Calculated properties

1. N on O's site in amorphous Ga-Zn oxide (Ga:Zn = 2:1), charge 0, with N bonded to Ga at 1.89 Å, Ga at 1.90 Å, Zn at 1.98 Å: r2SCAN meta-GGA (remark: a learned potential made the glass) Bader partial charge on that nitrogen -1.17 e